{"compound": "Ag2Ti2P2S11", "space_group": "Pnma, No. 62", "method": "HSE06", "theoretical minimum direct energy gap [eV]": 1.62, "theoretical E_gap with SO coupling [eV]": 1.58}
{"compound": "Cs3Au3As2", "space_group": "R-3m, No. 166", "method": "HSE06", "theoretical minimum direct energy gap [eV]": 1.95, "theoretical E_gap with SO coupling [eV]": 1.75, "theoretical direct band gap with SOC [eV]": 1.92}
{"compound": "ZnVO3", "space_group": "P-1", "method": "HSE06", "theoretical minimum direct energy gap [eV]": 2.84}
{"compound": "Sr4MnRuO8", "space_group": "Cmmm, No. 65", "method": "HSE06", "theoretical minimum direct energy gap [eV]": 1.38}
{"compound": "Na3TiF7", "space_group": "Cm, No. 8", "method": "HSE06", "theoretical minimum direct energy gap [eV]": 6.20, "theoretical E_gap with SO coupling [eV]": 6.20}
{"compound": "C8H15ClFNO4", "space_group": "P-1, No. 2", "method": "HSE06", "theoretical minimum direct energy gap [eV]": 6.27, "theoretical E_gap with SO coupling [eV]": 6.24}
{"compound": "AgCuF6", "space_group": "R-3, No. 148", "method": "HSE06", "theoretical minimum direct energy gap [eV]": 3.10}
{"compound": "C3H10I3NO3Pb", "space_group": "C2, No. 5", "method": "r2SCAN+rVV10", "theoretical minimum direct energy gap [eV]": 2.56, "theoretical E_gap with SO coupling [eV]": 1.95}
{"compound": "TlCaYCl6", "space_group": "P-31c, No. 163", "method": "HSE06", "theoretical minimum direct energy gap [eV]": 5.53, "theoretical E_gap with SO coupling [eV]": 5.06, "theoretical direct band gap with SOC [eV]": 5.08}
{"compound": "RbPdIO6", "space_group": "P312, No. 149", "method": "HSE06", "theoretical minimum direct energy gap [eV]": 3.34, "theoretical E_gap with SO coupling [eV]": 3.28, "theoretical direct band gap with SOC [eV]": 3.28}
{"compound": "Pb2Sb2S5", "space_group": "Pnma", "method": "HSE06", "theoretical minimum direct energy gap [eV]": 1.62, "theoretical E_gap with SO coupling [eV]": 1.41, "theoretical direct band gap with SOC [eV]": 1.49}
{"compound": "Hf2RhIrAs2", "space_group": "Pm, No. 6", "method": "HSE06", "theoretical minimum direct energy gap [eV]": 0.56, "theoretical E_gap with SO coupling [eV]": 0.48, "theoretical direct band gap with SOC [eV]": 0.48}
{"compound": "2H-LiTaSe2", "space_group": "P63/mmc", "method": "HSE06", "theoretical minimum direct energy gap [eV]": 1.81, "theoretical E_gap with SO coupling [eV]": 0.99, "theoretical direct band gap with SOC [eV]": 1.56}
{"compound": "SrCaMgP2", "space_group": "Cmc21, No. 36", "method": "HSE06", "theoretical minimum direct energy gap [eV]": 2.04, "theoretical E_gap with SO coupling [eV]": 1.76}
{"compound": "C14H11F6N2OP", "space_group": "P-1, No. 2", "method": "HSE06", "theoretical minimum direct energy gap [eV]": 2.91, "theoretical E_gap with SO coupling [eV]": 2.85}
{"compound": "KNa4Cl5", "space_group": "R-3m", "method": "HSE06", "theoretical minimum direct energy gap [eV]": 6.45, "theoretical E_gap with SO coupling [eV]": 6.42}
{"compound": "CsSrBr2Cl", "space_group": "P4/mmm, No. 123", "method": "HSE06", "theoretical minimum direct energy gap [eV]": 5.86, "theoretical E_gap with SO coupling [eV]": 5.54}
{"compound": "CuInCl4", "space_group": "I-4", "method": "HSE06", "theoretical minimum direct energy gap [eV]": 2.89, "theoretical E_gap with SO coupling [eV]": 2.83}
{"compound": "C12H18F12FeN6Sb2", "space_group": "R-3, No. 148", "method": "r2SCAN+rVV10", "theoretical minimum direct energy gap [eV]": 2.97, "theoretical E_gap with SO coupling [eV]": 2.94}
{"compound": "CaPtO3", "space_group": "Pnma, No. 62", "method": "HSE06", "theoretical minimum direct energy gap [eV]": 2.19, "theoretical E_gap with SO coupling [eV]": 2.06, "theoretical direct band gap with SOC [eV]": 2.06}
{"compound": "ZnCoO3", "space_group": "P-1", "method": "HSE06", "theoretical minimum direct energy gap [eV]": 2.45}
{"compound": "PmPuBr5", "space_group": "P21/m, No. 11", "method": "r2SCAN+rVV10", "remark": "4f levels left out", "theoretical minimum direct energy gap [eV]": 0.16}
{"compound": "Ag3NbO4", "space_group": "Pmn21, No. 31", "method": "HSE06", "theoretical minimum direct energy gap [eV]": 2.50, "theoretical E_gap with SO coupling [eV]": 2.49}
{"compound": "CaMo2O5(SeO3)2", "space_group": "P-1, No. 2", "method": "HSE06", "theoretical minimum direct energy gap [eV]": 3.76, "theoretical E_gap with SO coupling [eV]": 3.68}
{"compound": "Cu2CmO4", "space_group": "I41/a, No. 88", "method": "r²SCAN", "theoretical minimum direct energy gap [eV]": 0.45}
{"compound": "KIrTeO6", "space_group": "Imma, No. 74", "method": "HSE06", "theoretical minimum direct energy gap [eV]": 1.51}
{"compound": "C2H6N10", "space_group": "P-1", "method": "r2SCAN+rVV10", "theoretical minimum direct energy gap [eV]": 4.59}
{"compound": "MnTi2S6", "space_group": "P-3m1, No. 164", "method": "HSE06", "theoretical minimum direct energy gap [eV]": 1.10}
{"compound": "Er2Te5O13", "space_group": "P-1", "method": "r2SCAN+rVV10", "remark": "4f levels left out", "theoretical minimum direct energy gap [eV]": 3.50, "theoretical E_gap with SO coupling [eV]": 3.32, "theoretical direct band gap with SOC [eV]": 3.45}
{"compound": "C10H16Cl2N4O8", "space_group": "P-1, No. 2", "method": "HSE06", "theoretical minimum direct energy gap [eV]": 6.06, "theoretical E_gap with SO coupling [eV]": 6.00}
{"compound": "KCe(CO3)(PO4)", "space_group": "P21", "method": "r²SCAN", "theoretical minimum direct energy gap [eV]": 1.46}
{"compound": "KIn2AlCl6", "space_group": "P-3m1, No. 164", "method": "r2SCAN+rVV10", "theoretical minimum direct energy gap [eV]": 4.01}